Computed values

4H-silicon carbide, O interstitial complexed with a substitutional Be impurity at the Si site, 4H polytype, charge -1, Cs symmetry, atom: the defect's O, with 1 C, 1 Si and 1 Be as neighbours
functional: r2SCAN
single-atom (Einstein) wavenumber (stiffest axis, with all other atoms held): 917 cm-1
single-atom (Einstein) wavenumber (middle axis, with all other atoms held): 617 cm-1
single-atom (Einstein) wavenumber (softest axis, with all other atoms held): 321 cm-1